Relaxed structures from a DFT study of Cr at the coincidence interface of Rh(111) with Ti-terminated TiN(111)

They can include metastable forms and reference structures, such as a clean host or a free molecule. Learned potentials proposed many of the starting structures, and made any amorphous part.

A periodic cell (CrN39Rh95Ti52, net moment 0.7 μB), relaxed in r2SCAN with the first 42 atoms held:
187
Lattice="10.7495 0 0 -5.3747 9.3093 0 5.3747 -3.1031 22.6404" pbc="T T T"
N -0.007 6.211 18.443
N 8.236 -2.382 18.465
N 11.131 -1.672 18.489
N 14.062 -0.972 18.465
N 6.213 -0.243 18.474
N 9.096 0.505 18.489
N 11.999 1.18 18.489
N 4.157 1.887 18.52
N 7.029 2.67 18.52
N 9.928 3.368 18.465
N 2.043 4.051 18.474
N 4.915 4.766 18.52
N 7.847 5.515 18.474
Ti 10.742 0.004 19.644
Ti 12.8 -2.107 19.669
Ti 4.987 -1.451 19.657
Ti 7.885 -0.723 19.669
Ti 2.906 0.68 19.663
Ti 5.868 1.402 19.665
Ti 8.7 2.19 19.663
Ti 11.541 2.843 19.669
Ti 3.639 3.527 19.665
Ti 6.594 4.395 19.665
Ti 9.505 5.058 19.657
Ti 1.61 5.716 19.657
Ti 4.495 6.453 19.663
Rh 3.951 -0.752 21.787
Rh 6.628 -0.761 21.791
Rh 9.431 -0.79 21.755
Rh 12.085 -0.733 21.755
Rh 8.003 1.464 21.804
Rh 10.709 1.537 21.755
Rh 2.626 1.647 21.804
Rh 9.418 3.81 21.787
Rh 1.387 3.95 21.791
Rh 8.087 6.134 21.791
Rh -0.007 6.211 21.763
Rh 5.473 6.212 21.804
Rh 2.733 6.264 21.787
Rh 5.28 1.582 21.918
Rh 6.732 3.795 21.918
Rh 4.089 3.946 21.918
Rh -0.028 1.544 1.423
Rh 8.062 1.536 1.408
Rh 2.663 1.561 1.41
Rh 5.386 1.556 1.405
Rh -1.39 3.879 1.446
Rh 1.299 3.861 1.44
Rh 4.015 3.868 1.407
Rh 6.702 3.901 1.407
Rh 2.706 6.178 1.447
Rh 5.382 6.226 1.411
Rh -2.694 6.257 1.437
Rh 1.378 8.514 1.438
Rh 4.048 8.522 1.424
Rh -4.035 8.564 1.422
Rh -1.334 8.576 1.447
Rh -0.005 6.211 1.481
Rh 1.329 0.791 3.603
Rh 4.03 0.793 3.615
Rh 6.721 0.782 3.598
Rh 9.396 0.774 3.615
Rh -0.023 3.101 3.621
Rh 2.679 3.103 3.615
Rh 5.369 3.105 3.609
Rh 8.041 3.103 3.617
Rh -1.362 5.432 3.615
Rh 1.339 5.425 3.629
Rh 4.036 5.425 3.616
Rh 6.712 5.44 3.614
Rh -2.69 7.782 3.62
Rh 0.001 7.772 3.627
Rh 2.694 7.753 3.622
Rh 5.379 7.764 3.616
Rh 2.692 0 5.819
Rh 5.372 0.004 5.817
Rh 8.066 0.011 5.803
Rh 10.746 0.006 5.811
Rh 1.334 2.314 5.806
Rh 4.027 2.32 5.809
Rh 6.714 2.334 5.806
Rh 9.397 2.334 5.812
Rh 2.677 4.639 5.804
Rh -0.018 4.655 5.794
Rh 5.362 4.657 5.809
Rh 8.044 4.673 5.8
Rh -1.353 7.008 5.803
Rh 1.346 6.985 5.795
Rh 4.026 6.985 5.811
Rh 6.704 6.998 5.807
Rh -0.014 6.23 7.937
Cr 4.062 -0.752 7.974
Rh 6.742 -0.766 7.966
Rh 9.407 -0.787 8.012
Rh 12.106 -0.756 8.008
Rh 2.713 1.532 8.01
Rh 5.384 1.553 7.993
Rh 8.046 1.573 8.01
Rh 10.729 1.555 8.012
Rh 1.322 3.845 7.974
Rh 4.023 3.85 7.997
Rh 6.692 3.898 7.997
Rh 9.361 3.913 7.98
Rh 2.679 6.167 7.979
Rh 5.359 6.197 8.008
Rh 8.039 6.258 7.972
Rh 1.276 5.38 10.14
Rh -1.364 5.533 10.145
Rh 0.078 7.746 10.13
Rh -0.104 3.11 10.249
Rh -2.629 7.855 10.239
Rh 9.403 0.743 10.298
Rh 1.318 0.796 10.299
Rh 4.108 0.769 10.262
Rh 6.78 0.76 10.267
Rh 2.632 3.057 10.27
Rh 5.371 3.108 10.298
Rh 8.027 3.187 10.263
Rh 3.981 5.372 10.258
Rh 6.698 5.509 10.27
Rh 2.738 7.673 10.252
Rh 5.405 7.781 10.302
Ti 4.861 -1.39 12.392
Ti 7.829 -0.672 12.393
Ti 10.739 0.003 12.412
Ti 2.849 0.731 12.394
Ti 5.752 1.461 12.403
Ti 8.683 2.115 12.386
Ti 0.863 2.864 12.394
Ti 3.751 3.604 12.4
Ti 6.605 4.262 12.402
Ti 9.512 4.925 12.393
Ti 1.721 5.787 12.393
Ti 4.568 6.474 12.388
Ti 7.407 7.13 12.388
N 0.443 4.551 13.537
N -1.672 6.649 13.536
N 1.201 7.43 13.532
N 9.485 -1.172 13.566
N 12.388 -0.495 13.566
N 4.522 0.253 13.582
N 7.421 0.981 13.592
N 10.352 1.681 13.567
N 2.499 2.393 13.592
N 5.367 3.108 13.615
N 8.261 3.802 13.583
N 3.317 5.268 13.583
N 6.183 5.952 13.59
Ti -0.009 6.211 14.741
Ti 11.144 -1.672 14.788
Ti 3.289 -0.961 14.772
Ti 6.186 -0.227 14.77
Ti 9.089 0.496 14.789
Ti 11.992 1.191 14.79
Ti 4.133 1.908 14.785
Ti 7.024 2.639 14.787
Ti 9.927 3.343 14.773
Ti 2.07 4.065 14.771
Ti 4.946 4.777 14.785
Ti 7.844 5.485 14.772
Ti 2.883 6.941 14.773
N 12.802 -2.153 16.023
N 4.951 -1.431 16.012
N 7.843 -0.701 16.023
N 10.742 0.005 16.028
N 2.891 0.71 16.033
N 5.783 1.439 16.044
N 8.682 2.162 16.033
N 11.58 2.868 16.024
N 3.715 3.582 16.044
N 6.604 4.302 16.045
N 9.505 5.017 16.012
N 1.644 5.737 16.012
N 4.529 6.451 16.033
Ti 6.601 -1.899 17.272
Ti 9.491 -1.181 17.266
Ti 12.395 -0.487 17.267
Ti 4.547 0.236 17.286
Ti 7.445 0.969 17.283
Ti 10.34 1.682 17.267
Ti 2.476 2.378 17.284
Ti 5.368 3.108 17.315
Ti 8.265 3.834 17.285
Ti 0.415 4.543 17.272
Ti 3.29 5.254 17.286
Ti 6.181 5.975 17.283
Ti 9.086 6.679 17.272

A periodic cell (CrN39Rh95Ti52, net moment 0.7 μB), relaxed in r2SCAN with the first 42 atoms held:
187
Lattice="10.7495 0 0 -5.3747 9.3093 0 5.3747 -3.1031 22.6404" pbc="T T T"
N -0.007 6.211 18.443
N 8.236 -2.382 18.465
N 11.131 -1.672 18.489
N 14.062 -0.972 18.465
N 6.213 -0.243 18.474
N 9.096 0.505 18.489
N 11.999 1.18 18.489
N 4.157 1.887 18.52
N 7.029 2.67 18.52
N 9.928 3.368 18.465
N 2.043 4.051 18.474
N 4.915 4.766 18.52
N 7.847 5.515 18.474
Ti 10.742 0.004 19.644
Ti 12.8 -2.107 19.669
Ti 4.987 -1.451 19.657
Ti 7.885 -0.723 19.669
Ti 2.906 0.68 19.663
Ti 5.868 1.402 19.665
Ti 8.7 2.19 19.663
Ti 11.541 2.843 19.669
Ti 3.639 3.527 19.665
Ti 6.594 4.395 19.665
Ti 9.505 5.058 19.657
Ti 1.61 5.716 19.657
Ti 4.495 6.453 19.663
Rh 3.951 -0.752 21.787
Rh 6.628 -0.761 21.791
Rh 9.431 -0.79 21.755
Rh 12.085 -0.733 21.755
Rh 8.003 1.464 21.804
Rh 10.709 1.537 21.755
Rh 2.626 1.647 21.804
Rh 9.418 3.81 21.787
Rh 1.387 3.95 21.791
Rh 8.087 6.134 21.791
Rh -0.007 6.211 21.763
Rh 5.473 6.212 21.804
Rh 2.733 6.264 21.787
Rh 5.28 1.582 21.918
Rh 6.732 3.795 21.918
Rh 4.089 3.946 21.918
Rh -0.03 1.546 1.421
Rh 8.063 1.538 1.408
Rh 2.662 1.561 1.411
Rh 5.389 1.556 1.406
Rh -1.39 3.88 1.446
Rh 1.297 3.863 1.44
Rh 4.015 3.869 1.407
Rh 6.705 3.903 1.407
Rh 2.706 6.18 1.445
Rh 5.383 6.228 1.409
Rh -2.693 6.258 1.438
Rh 1.379 8.516 1.438
Rh 4.048 8.525 1.426
Rh -4.035 8.566 1.422
Rh -1.333 8.576 1.446
Rh -0.006 6.212 1.482
Rh 1.339 0.793 3.603
Rh 4.029 0.797 3.616
Rh 6.711 0.784 3.601
Rh 9.397 0.774 3.615
Rh -0.021 3.101 3.621
Rh 2.68 3.107 3.614
Rh 5.369 3.109 3.608
Rh 8.042 3.103 3.616
Rh -1.361 5.441 3.627
Rh 1.343 5.427 3.628
Rh 4.038 5.42 3.602
Rh 6.71 5.442 3.614
Rh -2.692 7.783 3.621
Rh 0.005 7.773 3.629
Rh 2.699 7.754 3.621
Rh 5.376 7.766 3.617
Rh 2.679 0.01 5.807
Rh 5.39 0.015 5.802
Rh 8.079 0.008 5.814
Rh 10.732 0.003 5.826
Rh 1.333 2.316 5.805
Rh 4.028 2.326 5.81
Rh 6.716 2.338 5.803
Rh 9.397 2.334 5.809
Rh 2.683 4.646 5.799
Rh -0.011 4.654 5.795
Rh 5.358 4.665 5.805
Rh 8.039 4.672 5.803
Rh -1.352 7.003 5.796
Rh 1.353 6.988 5.797
Rh 4.027 6.997 5.821
Rh 6.698 7.001 5.808
Rh -0.001 6.216 7.938
Rh 6.782 -0.765 7.975
Cr 9.411 -0.781 8.012
Rh 12.076 -0.755 8.013
Rh 4.067 -0.745 7.98
Rh 2.696 1.55 8.008
Rh 10.716 1.549 8.011
Rh 5.398 1.567 7.997
Rh 8.058 1.57 8.007
Rh 1.324 3.85 7.973
Rh 4.024 3.864 7.996
Rh 6.692 3.9 7.996
Rh 9.362 3.907 7.979
Rh 2.688 6.177 7.978
Rh 5.35 6.212 8.008
Rh 8.031 6.248 7.973
Rh 1.278 5.378 10.142
Rh -1.364 5.526 10.137
Rh 0.085 7.741 10.14
Rh 2.737 7.678 10.245
Rh 9.399 0.749 10.288
Rh 1.298 0.797 10.299
Rh 4.109 0.77 10.263
Rh 6.791 0.762 10.266
Rh -0.108 3.112 10.252
Rh 2.629 3.058 10.264
Rh 5.373 3.112 10.29
Rh 8.028 3.187 10.267
Rh 3.983 5.381 10.262
Rh 6.7 5.511 10.271
Rh 5.41 7.78 10.302
Rh -2.641 7.856 10.252
Ti 4.867 -1.394 12.391
Ti 7.829 -0.667 12.396
Ti 10.741 0.001 12.415
Ti 2.85 0.732 12.386
Ti 5.748 1.46 12.4
Ti 8.683 2.115 12.386
Ti 0.863 2.865 12.394
Ti 3.75 3.602 12.398
Ti 6.604 4.262 12.401
Ti 9.512 4.925 12.391
Ti 1.715 5.789 12.397
Ti 4.563 6.472 12.395
Ti 7.409 7.128 12.396
N 0.443 4.551 13.537
N -1.672 6.649 13.537
N 1.203 7.432 13.536
N 9.484 -1.171 13.569
N 12.388 -0.496 13.567
N 4.521 0.252 13.581
N 7.421 0.98 13.591
N 10.352 1.68 13.566
N 2.499 2.391 13.59
N 5.366 3.106 13.613
N 8.261 3.801 13.582
N 3.315 5.266 13.583
N 6.18 5.95 13.592
Ti -0.011 6.211 14.742
Ti 11.143 -1.673 14.79
Ti 3.289 -0.96 14.773
Ti 6.186 -0.228 14.77
Ti 9.088 0.495 14.789
Ti 11.993 1.19 14.789
Ti 4.132 1.908 14.784
Ti 7.022 2.638 14.785
Ti 9.928 3.343 14.773
Ti 2.069 4.064 14.771
Ti 4.945 4.775 14.785
Ti 7.843 5.483 14.772
Ti 2.882 6.941 14.774
N 12.802 -2.153 16.023
N 4.95 -1.431 16.013
N 7.842 -0.701 16.023
N 10.742 0.005 16.028
N 2.891 0.71 16.033
N 5.783 1.439 16.044
N 8.681 2.162 16.033
N 11.58 2.868 16.023
N 3.714 3.581 16.044
N 6.603 4.301 16.044
N 9.504 5.016 16.013
N 1.644 5.737 16.012
N 4.528 6.45 16.033
Ti 6.601 -1.899 17.272
Ti 9.491 -1.181 17.266
Ti 12.395 -0.487 17.267
Ti 4.547 0.235 17.285
Ti 7.445 0.969 17.284
Ti 10.34 1.682 17.267
Ti 2.476 2.378 17.283
Ti 5.368 3.107 17.315
Ti 8.265 3.834 17.285
Ti 0.415 4.542 17.272
Ti 3.29 5.253 17.286
Ti 6.182 5.975 17.284
Ti 9.086 6.679 17.271

A periodic cell (CrN39Rh95Ti52, net moment 1.7 μB), relaxed in r2SCAN with the first 42 atoms held:
187
Lattice="10.7495 0 0 -5.3747 9.3093 0 5.3747 -3.1031 22.6404" pbc="T T T"
N -0.007 6.211 18.443
N 8.236 -2.382 18.465
N 11.131 -1.672 18.489
N 14.062 -0.972 18.465
N 6.213 -0.243 18.474
N 9.096 0.505 18.489
N 11.999 1.18 18.489
N 4.157 1.887 18.52
N 7.029 2.67 18.52
N 9.928 3.368 18.465
N 2.043 4.051 18.474
N 4.915 4.766 18.52
N 7.847 5.515 18.474
Ti 10.742 0.004 19.644
Ti 12.8 -2.107 19.669
Ti 4.987 -1.451 19.657
Ti 7.885 -0.723 19.669
Ti 2.906 0.68 19.663
Ti 5.868 1.402 19.665
Ti 8.7 2.19 19.663
Ti 11.541 2.843 19.669
Ti 3.639 3.527 19.665
Ti 6.594 4.395 19.665
Ti 9.505 5.058 19.657
Ti 1.61 5.716 19.657
Ti 4.495 6.453 19.663
Rh 3.951 -0.752 21.787
Rh 6.628 -0.761 21.791
Rh 9.431 -0.79 21.755
Rh 12.085 -0.733 21.755
Rh 8.003 1.464 21.804
Rh 10.709 1.537 21.755
Rh 2.626 1.647 21.804
Rh 9.418 3.81 21.787
Rh 1.387 3.95 21.791
Rh 8.087 6.134 21.791
Rh -0.007 6.211 21.763
Rh 5.473 6.212 21.804
Rh 2.733 6.264 21.787
Rh 5.28 1.582 21.918
Rh 6.732 3.795 21.918
Rh 4.089 3.946 21.918
Rh -0.032 1.549 1.42
Rh 8.06 1.541 1.407
Rh 2.659 1.566 1.409
Rh 5.386 1.561 1.406
Rh -1.393 3.882 1.448
Rh 1.296 3.866 1.438
Rh 4.013 3.872 1.406
Rh 6.7 3.906 1.404
Rh 2.704 6.183 1.446
Rh 5.38 6.231 1.41
Rh -2.696 6.261 1.437
Rh 1.376 8.52 1.438
Rh 4.045 8.528 1.423
Rh -4.038 8.57 1.422
Rh -1.336 8.581 1.443
Rh -0.007 6.217 1.48
Rh 1.33 0.795 3.61
Rh 4.026 0.802 3.612
Rh 6.712 0.787 3.609
Rh 9.392 0.781 3.613
Rh -0.028 3.109 3.614
Rh 2.676 3.114 3.61
Rh 5.363 3.116 3.605
Rh 8.038 3.114 3.608
Rh -1.366 5.445 3.62
Rh 1.337 5.432 3.626
Rh 4.032 5.433 3.615
Rh 6.706 5.448 3.611
Rh -2.696 7.789 3.616
Rh -0.001 7.778 3.622
Rh 2.692 7.759 3.62
Rh 5.373 7.771 3.615
Rh 2.678 0.018 5.803
Rh 5.38 0.023 5.794
Rh 8.066 0.022 5.803
Rh 10.739 0.017 5.813
Rh 1.318 2.335 5.788
Rh 4.022 2.334 5.803
Rh 9.39 2.347 5.807
Rh 6.717 2.353 5.79
Rh 2.673 4.649 5.8
Rh -0.022 4.663 5.792
Rh 5.355 4.667 5.806
Rh 8.035 4.679 5.798
Rh -1.359 6.998 5.776
Rh 1.342 6.994 5.793
Rh 4.021 6.993 5.808
Rh 6.697 7.008 5.807
Rh -0.018 6.227 7.938
Rh 6.75 -0.754 7.969
Rh 9.403 -0.773 8.015
Rh 4.059 -0.74 7.971
Rh 12.091 -0.743 8.017
Rh 2.688 1.563 8.009
Rh 5.383 1.575 8.007
Rh 8.041 1.591 8.008
Rh 10.717 1.571 8.011
Rh 1.314 3.859 7.973
Rh 4.015 3.868 7.997
Rh 6.684 3.909 7.995
Rh 9.351 3.924 7.986
Rh 2.673 6.176 7.982
Rh 5.35 6.207 8.013
Rh 8.025 6.259 7.973
Cr 4.094 0.805 10.06
Rh 1.262 5.394 10.143
Rh 0.072 7.778 10.133
Rh -1.382 5.568 10.157
Rh 2.729 7.689 10.25
Rh 2.75 -1.376 10.27
Rh 1.295 0.826 10.3
Rh 6.76 0.774 10.271
Rh 9.394 0.761 10.307
Rh -0.117 3.128 10.253
Rh 2.629 3.056 10.275
Rh 5.35 3.103 10.292
Rh 8.014 3.204 10.269
Rh 3.967 5.38 10.266
Rh 6.683 5.526 10.277
Rh 5.403 7.803 10.304
Ti 4.871 -1.411 12.392
Ti 7.831 -0.678 12.398
Ti 10.737 -0.004 12.416
Ti 2.833 0.723 12.414
Ti 5.759 1.458 12.411
Ti 8.688 2.115 12.387
Ti 0.862 2.86 12.395
Ti 3.754 3.591 12.4
Ti 6.608 4.259 12.403
Ti 9.517 4.918 12.392
Ti 1.727 5.78 12.396
Ti 4.573 6.468 12.389
Ti 7.415 7.121 12.398
N 0.447 4.547 13.54
N -1.669 6.642 13.543
N 1.208 7.422 13.538
N 9.486 -1.177 13.57
N 12.39 -0.499 13.568
N 4.523 0.245 13.567
N 7.423 0.978 13.595
N 10.352 1.677 13.57
N 2.499 2.389 13.595
N 5.37 3.104 13.618
N 8.264 3.8 13.586
N 3.321 5.262 13.587
N 6.184 5.948 13.595
Ti -0.006 6.204 14.745
Ti 11.147 -1.672 14.791
Ti 3.295 -0.961 14.773
Ti 6.181 -0.23 14.764
Ti 9.09 0.493 14.793
Ti 11.993 1.187 14.792
Ti 4.135 1.902 14.786
Ti 7.027 2.637 14.789
Ti 9.928 3.341 14.776
Ti 2.072 4.057 14.772
Ti 4.948 4.773 14.786
Ti 7.846 5.481 14.775
Ti 2.887 6.938 14.777
N 12.804 -2.154 16.024
N 4.952 -1.433 16.013
N 7.842 -0.703 16.022
N 10.742 0.002 16.031
N 2.892 0.708 16.034
N 5.784 1.436 16.045
N 8.683 2.16 16.035
N 11.581 2.866 16.026
N 3.716 3.579 16.045
N 6.605 4.3 16.046
N 9.506 5.014 16.015
N 1.647 5.734 16.013
N 4.531 6.448 16.034
Ti 6.603 -1.899 17.273
Ti 9.492 -1.183 17.268
Ti 12.395 -0.488 17.268
Ti 4.548 0.235 17.287
Ti 7.445 0.968 17.283
Ti 10.34 1.681 17.267
Ti 2.478 2.376 17.284
Ti 5.368 3.107 17.315
Ti 8.265 3.834 17.286
Ti 0.415 4.542 17.273
Ti 3.29 5.252 17.287
Ti 6.181 5.975 17.284
Ti 9.087 6.678 17.272

A slab (CrN39Rh95Ti52, net moment 4 μB), relaxed in r2SCAN with the first 42 atoms held:
187
Lattice="10.7495 0 0 -5.3747 9.3093 0 0 0 33.36" pbc="T T F"
N -0.822 3.368 12.535
N 2.042 4.051 12.544
N -2.903 5.515 12.544
N -0.008 6.21 12.513
N 2.861 6.926 12.535
N -2.062 8.337 12.535
N 0.837 9.066 12.544
N 9.095 0.505 12.559
N 1.25 1.18 12.559
N 4.157 1.887 12.59
N 7.029 2.67 12.59
N 4.915 4.766 12.59
N 5.756 7.637 12.559
Ti 10.742 0.004 13.714
Ti 2.906 0.68 13.732
Ti 5.868 1.401 13.734
Ti 8.7 2.19 13.732
Ti 0.792 2.842 13.739
Ti 3.639 3.526 13.734
Ti 6.594 4.394 13.734
Ti -1.244 5.057 13.727
Ti 1.609 5.716 13.727
Ti 4.495 6.453 13.732
Ti -3.324 7.202 13.739
Ti -0.388 7.858 13.727
Ti 2.509 8.586 13.739
Rh -0.04 1.537 15.825
Rh -0.008 6.21 15.833
Rh 4.056 8.519 15.825
Rh -4.039 8.576 15.825
Rh 8.003 1.464 15.874
Rh 2.625 1.646 15.874
Rh -1.332 3.81 15.857
Rh 1.386 3.95 15.861
Rh -2.662 6.133 15.861
Rh 5.472 6.212 15.874
Rh 2.733 6.264 15.857
Rh 1.253 8.548 15.861
Rh -1.425 8.557 15.857
Rh 5.28 1.582 15.988
Rh 6.731 3.795 15.988
Rh 4.089 3.945 15.988
Ti 10.741 0.005 6.5
Ti 2.886 0.721 6.504
Ti 5.779 1.438 6.508
Ti 8.673 2.152 6.504
Ti 0.819 2.868 6.503
Ti 3.713 3.585 6.508
Ti 6.606 4.3 6.508
Ti -1.249 5.016 6.503
Ti 1.646 5.734 6.503
Ti 4.54 6.449 6.504
Ti -3.317 7.165 6.503
Ti -0.423 7.883 6.503
Ti 2.472 8.599 6.503
N 4.54 0.244 7.633
N 7.434 0.962 7.633
N -0.42 1.676 7.629
N 2.475 2.39 7.633
N 5.367 3.107 7.636
N 8.26 3.824 7.633
N 0.407 4.538 7.629
N 3.3 5.255 7.633
N 6.191 5.971 7.633
N -1.664 6.688 7.629
N 1.233 7.406 7.629
N 4.125 8.121 7.629
N -3.729 8.835 7.63
Ti 9.088 0.485 8.841
Ti 1.235 1.196 8.841
Ti -0.837 3.348 8.842
Ti 2.059 4.058 8.843
Ti -2.905 5.497 8.842
Ti -0.008 6.211 8.838
Ti 2.886 6.925 8.842
Ti 5.778 7.642 8.841
Ti -2.073 8.36 8.842
Ti 0.823 9.077 8.843
Ti 4.13 1.914 8.851
Ti 7.02 2.633 8.851
Ti 4.951 4.776 8.851
N 10.742 0.004 10.095
N 2.889 0.716 10.098
N 5.783 1.44 10.106
N 8.677 2.158 10.098
N 0.825 2.866 10.093
N 3.715 3.581 10.106
N 6.603 4.301 10.106
N -1.249 5.017 10.088
N 1.646 5.733 10.088
N 4.534 6.449 10.098
N -3.321 7.162 10.093
N -0.421 7.882 10.088
N 2.472 8.604 10.093
Ti -0.411 1.68 11.343
Ti 4.117 8.126 11.343
Ti -3.729 8.825 11.343
Ti 4.551 0.238 11.36
Ti 7.446 0.971 11.36
Ti 2.477 2.375 11.359
Ti 5.367 3.107 11.386
Ti 8.26 3.836 11.36
Ti 0.413 4.539 11.351
Ti 3.289 5.249 11.36
Ti 6.177 5.977 11.359
Ti -1.665 6.681 11.351
Ti 1.229 7.411 11.352
Rh 1.328 0.797 18.112
Rh 9.391 0.765 18.112
Rh 0.009 3.123 18.118
Rh 2.68 3.154 18.148
Rh -1.328 5.419 18.137
Rh 6.752 5.412 18.146
Rh 1.34 5.462 18.137
Rh -2.689 7.74 18.117
Rh -0.032 7.75 18.138
Rh 2.659 7.768 18.116
Rh 5.385 7.762 18.118
Rh 3.981 0.773 18.155
Rh 6.675 0.758 18.15
Rh 5.368 3.112 18.192
Rh 8.082 3.076 18.154
Rh 4.039 5.474 18.153
Rh 2.67 0.003 20.311
Rh 5.349 0.003 20.334
Rh 8.047 0.009 20.308
Rh 10.743 0.002 20.312
Rh -1.339 2.319 20.32
Rh 1.341 2.331 20.318
Rh 4.016 2.335 20.342
Rh 6.712 2.322 20.343
Rh 8.065 4.645 20.332
Rh 0.004 4.656 20.322
Rh 2.691 4.677 20.331
Rh 5.376 4.659 20.332
Rh -1.36 6.98 20.323
Rh 1.336 6.997 20.323
Rh 4.03 7.004 20.323
Rh 6.709 6.984 20.32
Rh -0.002 1.547 22.523
Rh 2.677 1.549 22.529
Rh 8.065 1.55 22.529
Rh 5.369 1.553 22.535
Rh -1.346 3.88 22.523
Rh 1.342 3.882 22.522
Rh 4.028 3.889 22.533
Rh 6.715 3.886 22.533
Rh -2.697 6.212 22.521
Rh -0.005 6.213 22.519
Rh 2.688 6.219 22.522
Rh 5.37 6.23 22.54
Rh -4.05 8.53 22.537
Rh -1.356 8.536 22.526
Rh 1.343 8.538 22.524
Rh 4.04 8.534 22.538
Rh 1.325 0.758 24.705
Rh 4.019 0.777 24.705
Rh 6.717 0.777 24.704
Rh 9.412 0.761 24.705
Rh -0.004 3.102 24.701
Rh 2.681 3.107 24.7
Rh 5.368 3.112 24.706
Rh 8.057 3.106 24.701
Rh -1.354 5.436 24.699
Rh 1.342 5.438 24.699
Rh 4.036 5.456 24.701
Rh 6.7 5.455 24.702
Rh -2.719 7.761 24.701
Rh -0.008 7.762 24.698
Rh 2.703 7.764 24.701
Cr 5.368 7.763 24.764
Rh -0.002 4.659 26.848
Rh -1.346 6.985 26.849
Rh 1.339 6.987 26.849
Rh 4.045 6.997 26.843
Rh 6.696 6.995 26.845
Rh 5.371 9.291 26.846
Rh 2.681 0 26.858
Rh 5.371 0.001 26.852
Rh 8.062 0.004 26.859
Rh -1.346 2.333 26.853
Rh 1.342 2.331 26.853
Rh 4.026 2.331 26.854
Rh 6.718 2.333 26.854
Rh 2.684 4.658 26.851
Rh 5.37 4.662 26.858
Rh 8.059 4.658 26.85
